Computed values

r2SCAN+rVV10 run on (benzene)(1,3-cyclohexadiene)ruthenium adsorbed on Si(100)-(2×1), with one OH and one H on each dimer, and every OH on the same side of the row, adsorbed as the whole molecule, 0.85 per square nanometre (remark: not checked against measurements) finished: adsorption energy (negative if bound) = -0.82 eV
r2SCAN+rVV10 run on diarsenic triselenide (C2/m), Cl interstitial defect (Cl_i) finished: distance from the Cl atom to its nearest neighbour, Se (charge +1) = 2.33 Å, distance from the Cl atom to its nearest neighbour, Se (charge -1) = 2.75 Å
rev-vdW-DF2 run on Al/Ni-terminated NiAl(110) with O in a subsurface interstitial position, O coverage 5.7 atoms/nm² (4 per cell), most weakly bound atom at its most stable subsurface site within 2.15 Å of the surface, the rest staying adsorbed (remark: this method missed its lab check on pure metals; reference state: metastable, as a structure with another adatom moved lies lower) finished: energy relative to O on the surface = 1.31 eV
HSE06-D3(BJ)//r2SCAN+rVV10 run on mixed-dimer (2×4) reconstruction of otherwise bare InP(001), reaction AsH2C(CH3)3(g) + CH3* → AsHC(CH3)3* + CH4(g) (exchange with a surface group; the molecule's H atom bonds to the surface group's C atom, and the rest of the molecule stays on the surface) at a surface In atom, P-H at a neighbouring site, 2.77 nm² periodic surface cell (remark: not checked against measurements; a higher saddle may lie on the way; the barrier may be largely the molecule's release from another site) finished: activation barrier (from the adsorbed state) = 1.80 eV, transition-state energy (relative to the separated reactants) = 0.70 eV, reverse barrier (from the adsorbed products) = 2.37 eV, overall barrier (largest rise from any state to a later one, desorption included) = 1.80 eV
ωB97M-V//ωB97X-D3(BJ) run on gaseous Ru(CO)(CNMe), name: carbonyl(methyl isocyanide)ruthenium (remark: not checked against measurements; unsure, as CCSD(T) disagrees; spin-contaminated; lacks the spin-orbit correction) finished: anion vertical detachment energy = 1.37 eV
harmonic transition-state theory on rev-vdW-DF2 run on reaction Mo(CH2CHCH2)Cp(CO)2* → Mo(CH2CHCH2)Cp(CO)* + CO* on Mo(110) precovered with 4.6 H per nm², surface cell area 1.75 nm² (remark: this method missed its lab check on clean surfaces' barriers; may be too fast, as any rise to the separated fragments isn't counted) finished: log10 of the reaction probability per collision from the gas (300 °C, if the layer doesn't block it) = 0.0
transition-state theory on HSE06-D3(BJ)//r2SCAN+rVV10 run on OH-terminated amorphous Ta2O5 (4.7 OH nm⁻²), reaction O-H* + Hf(NMe2)4 → O-Hf(NMe2)3* + HNMe2 (Hf(NMe2)4 = tetrakis(dimethylamido)hafnium) at a full inhibitor layer of aniline (bound by aniline + OH* → C6H6N* + H2O; 3.9 per nm²), less one molecule per cell,, lateral cell area 1.27 nm², under 10 Pa of gas (remark: not checked against measurements; from a constrained structure, not a true saddle; one patch of a glass that a learned potential made; the slab has a lower form; the top may be a constrained point on the way into the layer; with estimated vibrations) finished: log10 of the net rate per site in s⁻¹, ignoring competing reactions (150 °C) = -1.6, log10 of the net rate per site in s⁻¹, ignoring competing reactions (250 °C) = -2.6, log10 of the net rate per site in s⁻¹, ignoring competing reactions (350 °C) = -3.3
rev-vdW-DF2//r2SCAN+rVV10 run on amorphous SiO2 with a surface OH concentration of 4.1 per nm², reaction OH* + aniline → NHPh* + H2O (surface group's replacement), 1.45 nm² surface cell (remark: not checked against measurements; one patch of a glass that a learned potential made) finished: adsorption energy before reaction (negative if bound) = -1.03 eV, reaction energy (from the separated reactants to the separated products) = 0.33 eV, reaction energy (from the separated reactants to the separated products, at the best site found) = 0.15 eV, reaction energy (from the separated reactants to the adsorbed products, before desorption) = -0.11 eV, desorption energy of the gaseous product = 0.44 eV
HSE06+D3(BJ) run on O vacancy near the interface of an amorphous HfO2 layer on a WS2 monolayer, within a-HfO2, 5.2 Å beyond interface 1, first shell of 4 Hf (remark: one site in one model) finished: net spin moment (charge state +2) = 0.00 μB, shortest distance across the vacancy, Hf-Hf (charge state +2) = 3.55 Å
scalar-relativistic r2SCAN run on isolated neutral B–F atom pair, Φ = V/V_C, with V_C the bare-nucleus Coulomb repulsion, lowest electronic state found (remark: not checked against measurements) finished: screening function (0.25 Å apart) = 0.271, screening function (0.3 Å apart) = 0.223, screening function (0.35 Å apart) = 0.188, screening function (0.4 Å apart) = 0.161, screening function (0.45 Å apart) = 0.134, screening function (0.5 Å apart) = 0.107
r2SCAN+rVV10 + SOC run on adsorbed Au adatom on a free-standing pentagonal PdSe2 sheet one layer thick (remark: such values missed their lab check) finished: transition level above valence band (+1/0) = -0.22 eV, transition level below conduction band (+1/0) = 1.83 eV, transition level relative to the vacuum level (+1/0) = -5.83 eV, transition level above valence band (0/-1) = 1.05 eV, transition level below conduction band (0/-1) = 0.55 eV, transition level relative to the vacuum level (0/-1) = -4.55 eV
ωB97X-D3(BJ) run on gaseous GeMe3(NH2)⁺, doublet, cation of: aminotrimethylgermane finished: shortest Ge-C distance (center to ligand) = 1.925 Å, longest Ge-C distance (center to ligand) = 1.937 Å, Ge-N distance = 2.003 Å, smallest C-Ge-C angle = 116 degrees, largest C-Ge-C angle = 118 degrees, smallest C-Ge-N angle = 99 degrees
ωB97X-D3(BJ) run on the gas-phase ligand exchange WH2Cp2 + AlCl3 → WHCp2Cl + AlHCl2 finished: W-H distance (reacting bond in the first reactant) = 1.70 Å, W-H Mayer bond order (reacting bond in the first reactant) = 0.90, Hirshfeld charge on the W in the first reactant = 0.17 e, Al-Cl distance (reacting bond in the second reactant) = 2.07 Å, Al-Cl Mayer bond order (reacting bond in the second reactant) = 1.27, Hirshfeld charge on the Al in the second reactant = 0.54 e
ωB97M-V//r2SCAN+rVV10 run on hydroxylated m-ZrO2(-111) with 4.5 × 10¹⁴ bridging OH/cm², reaction O-H* + HfCl4 → O-HfCl3* + HCl at a full inhibitor layer of butylphosphonic acid (bound by BuPO3H2 + OH* → PC4H10O3* + H2O; 4.5 per nm²), less one molecule per cell,, 1.33 nm² supercell (remark: not checked against measurements; from a constrained structure, not a true saddle; the reference layer relaxed to a lower form; the true top may be higher) finished: transition-state energy (relative to the separated reactants) = -0.09 eV, activation barrier (from the adsorbed state) = 0.43 eV, shift of the transition-state energy by the inhibitor (inhibited less uninhibited surface, each at its best site) = 2.32 eV
r2SCAN ΔSCF on r2SCAN+rVV10 geometries run on clean β-Si3N4(0001) surface, Si atom (bonded to 4 Cl, and to N of the surface) of intact adsorbed SiCl4, areal coverage of 0.67 per square nanometer (remark: not checked against measurements; the surface is metastable, as it has a lower form; at best metastable, as a reacted form is lower) finished: initial-state part of the Si 2p3/2 shift (relative to Si bonded to 4 Cl in gaseous SiCl4) = 1.54 eV
PBEsol run on tetragonal (P42/nmc) HfO2 with V on 6.25% of the cation sites and N on 3.12% of the anion sites, stress-free, one quasi-random Hf30V2O62N2 cell (remark: not checked against measurements; the tetragonal cell is distorted, and is tetragonal only on average) finished: mean optical permittivity = 5.41
r2SCAN+rVV10 run on magnesium-doped HfO2 in the polar Pca2_1 phase, Mg on 3.12% of cation sites with compensating V_O on 1.56% of O sites, (111)-oriented film, ε = -3% (biaxial), one Hf31MgO63 special quasirandom structure, monodomain, x1 along the long cell axis, x3 along P referenced to fluorite (remark: not checked against measurements) finished: piezoelectric constant e33 = -1.93 C/m², piezoelectric constant e31 = -0.99 C/m², piezoelectric constant e32 = -1.58 C/m², piezoelectric constant e15 = -0.12 C/m², piezoelectric constant e24 = 0.70 C/m²
r2SCAN run on amorphous In-Ga-Zn oxide (In:Ga:Zn = 2:3:1), O atom (bonded to 1 In and 2 Ga; 3.65 Å from the defect) at interstitial H (charge -1; as H on metal; nearest metals Ga at 1.8 Å, In at 2.0 Å, Ga at 2.8 Å, Ga at 3.0 Å and Ga at 3.2 Å) (remark: such values missed their lab check; a learned potential made the glass; usually not the lowest form at this charge) finished: quadrupole coupling C_Q of ¹⁷O = 6.03 MHz, field-gradient asymmetry η = 0.47
r2SCAN+rVV10 run on organosilicate glass (SiCOH) with two methyl groups to three Si (modelled as Si27C18O45H54), reaction Si-O + H2S → Si-SH + H-O of one molecule with one Si-O bond, at one 1.62 Å bond picked as typical, with the attacked Si bonded to 4 O, and the leaving O to 2 Si at an angle of 139° to the bond, before the molecule comes (remark: the glass is a bond-switching model) finished: Bader charge of the attacked Si = 3.26 e, Bader charge of the leaving O = -1.65 e
r2SCAN run on copper (Fm-3m), free-standing (111) slab, 1.86 nm thick,, 9 atomic layers thick, top surface covered by an ordered nitrogen overlayer at 9 atoms nm⁻² (remark: the adsorbed layer is unstable against desorbing as molecules) finished: relaxed interlayer spacing (layers 1 and 2 from the top) = 2.109 Å, relaxed interlayer spacing (layers 2 and 3 from the top) = 2.063 Å, relaxed interlayer spacing (layers 3 and 4 from the top) = 2.074 Å
RPBE ΔSCF on r2SCAN+rVV10 geometries run on bare CoSi2(111) slab whose topmost trilayer is Si–Co–Si, Si atom (bonded to 4 O, and to Co of the surface) of intact adsorbed Si(OEt)4, areal coverage of 0.91 per square nanometer (remark: not checked against measurements) finished: core-level Si 2p3/2 binding-energy shift (relative to Si bonded to 4 O in gaseous Si(OEt)4, after adding the adsorbate-free surface's work function) = -0.01 eV
one-shot HSE06 on r2SCAN+rVV10 orbitals and geometries run on unsupported (-201) thin film of β-phase (C2/m) Ga2O3 with a thickness of 6 cation layers, indexed on a 12.2 × 3.0 × 5.8 Å cell, 2×1 cell, with 2 × (O replaced by NH) on each face per 45 Å² cell (remark: not checked against measurements; sensitive to the arrangement of H) finished: change in ionisation energy from the bare film (from the bulk band edge, mean of both faces) = -1.34 eV
HSE06 on r2SCAN+rVV10 geometries run on lanthanum-doped wurtzite Al0.75Sc0.25N (8.33% of cation sites), -2% biaxially strained (0001) film, disorder represented by a single Al32Sc12La4N48 SQS, concerted polarization flip through the flat-layered hexagonal structure finished: calculated band gap (at the transition state) = 2.73 eV
r2SCAN-D4//ωB97X-D3(BJ) run on gas-phase dissociative ionization e⁻ + Ti(NCO)(OMe)3 → Ti(OMe)3 + NCO⁺ + 2 e⁻ (remark: not checked against measurements) finished: thermochemical threshold energy at 0 K = 16.25 eV
r2SCAN run on CuAu-I ordered GaInAs2, Na interstitial defect (Na_i), ordered alloy, at the energy minimum of the migration path (remark: a rival form or path lies close; not checked against measurements) finished: relaxation volume (charge +1, Fermi level at the valence band top) = 17.4 Å³, relaxation volume (charge +1, Fermi level at the conduction band bottom) = 32.8 Å³
r2SCAN+rVV10 run on 4H-polytype SiC(0001) otherwise covered by H, reaction SiH2Cl2(g) → SiH2Cl* + Cl* (dissociative adsorption) at two neighbouring top atoms (bare Si and bare Si), 0.98 nm² surface cell finished: length of the new Si-Si bond in the product = 2.42 Å, length of the new Cl-Si bond in the product = 2.07 Å
ωB97X-D3(BJ) run on gas-phase protolysis Pt(acac)2 + HCl → Pt(acac)Cl + Hacac, Hacac: acetylacetone (enol), acac: acetylacetonate finished: Pt-Cl distance (new bond in the first product) = 2.22 Å, Pt-Cl Mayer bond order (new bond in the first product) = 0.96, Hirshfeld charge on the Pt in the first product = 0.23 e, H-O distance (new bond in the second product) = 1.01 Å, H-O Mayer bond order (new bond in the second product) = 0.86
ωB97M-V/C-PCM//B3LYP-D4 run on the aqueous cleavage of the Si-Si bond of Si(OH)3-SiH3 (a cluster model of silicon) by water (helped by HF), 3 further explicit waters, etchant at 1 mol/L, an alternative to the lowest path found, associative path (remark: this method missed its lab check; a structure keeps a stray imaginary mode) finished: Gibbs energy barrier at 25 °C (largest rise from the reactants or any minimum reached first) = 119.1 kJ/mol
rev-vdW-DF2 run on Ru(C2H5)Cl3* + H* → RuCl3* + C2H6* on Ru(0001) (remark: this method puts whole depositions too far uphill) finished: reaction energy (each species adsorbed separately) = 0.56 eV
ωB97X-D3(BJ) run on gaseous PO(OMe)2⁻, singlet, anion of: dimethoxooxophosphorus finished: Hirshfeld charge on the P atom = 0.11 e, Hirshfeld charge on the lone O on the central P = -0.51 e, least positive Hirshfeld charge on one methoxo ligand = -0.30 e, most positive Hirshfeld charge on one methoxo ligand = -0.29 e
LDA on r2SCAN+rVV10 geometries run on short-circuited W(110)/Hf0.5Zr0.5O2(001)/W(110) capacitor with a polar Pca2_1 film, 8 cation planes thick, ordered alloy, bcc W strained to fit the film, abrupt single-domain model, polarization counted from cubic fluorite, with W in place of all the outermost cations and 1 O added for each outermost cation at its top interface (remark: not checked against measurements) finished: difference between the polarities in the two interfaces' mean electron barrier (polarized up minus down) = -0.61 eV, energy difference between the polarities (polarized up minus down) = -0.39 J/m²
ωB97X-D3(BJ) run on gaseous WO2(NMe2)⁺, singlet, cation of: (dimethylamido)dioxotungsten finished: zero-point energy = 2.444 eV